Task: estimate the r²SCAN+SOC result for a (110) slab of cubic AlNiRh2 [No. 225] (film thickness 4.2 Å).
Answer: density of states within about 0.2 eV of the Fermi energy 0.672 states/eV per atom, maximum spin magnetic moment on a single atom 1.094 Bohr magnetons and largest absolute orbital contribution to an atom's magnetic moment 0.072 Bohr magnetons

Q: What does BEEF-vdW give for a (0001) slab of hexagonal Cu3Si [No. 194] (film thickness 4.1 Å) (remark: doubtful)?
A: The density of states within about 0.2 eV of the Fermi energy is 0.413 states/eV per atom.

Q: What does r2SCAN give for a (001) slab of monoclinic CoZr2Ge [No. 11] (film thickness 20.6 Å)?
A: The density of states within about 0.2 eV of the Fermi energy is 0.840 states/eV per atom.

Q: What does r2SCAN give for a (110) film of YAg2In (about 10 Å thick, with Au for the outermost Ag)?
A: The density of states within about 0.2 eV of the Fermi energy is 0.450 states/eV per atom.

Q: What does r2SCAN give for a (110) slab of tetragonal Mo3Nb2 [No. 123] (film thickness 6.7 Å)?
A: The density of states within about 0.2 eV of the Fermi energy is 1.102 states/eV per atom.

Q: What does HSE06 give for a (110) slab of tetragonal YMg3Ca2 [No. 123] (film thickness 8.1 Å)?
A: The density of states within about 0.2 eV of the Fermi energy is 0.910 states/eV per atom.

Task: estimate the r²SCAN+rVV10 result for monoclinic WTaS3Te [No. 8].
Answer: density of states within about 0.2 eV of the Fermi energy 0.484 states/eV per atom

Task: estimate the vdW-DF2 result for a (11-20) slab of hexagonal Ga5Sr [No. 191] (film thickness 4.6 Å) (remark: doubtful).
Answer: density of states within about 0.2 eV of the Fermi energy 0.451 states/eV per atom